Calculated properties

Task: estimate the HSE06 ΔSCF on r2SCAN+rVV10 geometries result for a C atom (in C8H11O2Si; bonded to 3 H and O; one of 2 alike) of reacted SiPh(OMe)3 (split into C8H11O2Si (on O) and CH3O (on Si)) on dried amorphous SiO2, with strained, exposed Si and 1.4 free OH per nm² (coverage 0.69 per nm²) (remark: not checked against measurements; one small patch, and a learned potential made the glass; the surface is metastable, as it has a lower form; other products may be lower).
Answer: core-level C 1s binding-energy shift (relative to C bonded to 3 H and O in gaseous SiPh(OMe)3) -0.86 eV